1. amorphous gallium zinc oxide with an atomic Ga:Zn ratio of 1:1, Ga atom (bonded to 4 O; 2.46 Å from the defect) at interstitial H (charge -1; as a hydroxyl; nearest metals Zn at 2.2 Å, Ga at 2.5 Å, Zn at 2.5 Å, Zn at 2.7 Å and Ga at 3.0 Å): HSE06 on r2SCAN geometries (remark: such values missed their lab check; a learned potential made the glass; metals trap two of the electrons) ⁷¹Ga C_Q 15.3 MHz